DFT-LDA gives an uncharged 180° domain wall in an SnS-type monolayer of SnS (at +4% strain along the armchair axis with the other axis held, started between two rows, two walls per 6 cells) (remark: not checked against measurements; the wall may be at a saddle, and functionals differ widely) a wall line energy γ<sub>DW</sub> (negative values indicate a preference for stripes) of 16.87 meV/Å and a maximum polar displacement between domain walls normalized to the single-domain value of 0.23.